{"formula": "CaSnO3", "sg": "R-3", "xc": "r²SCAN", "compressive thermal stress along a per unit temperature rise in a fixed cell at room temperature [MPa/K]": 2.8, "temperature derivative of thermal pressure in the b direction at room temperature [MPa/K]": 2.8, "thermal pressure coefficient along the c axis at room temperature [MPa/K]": 2.6}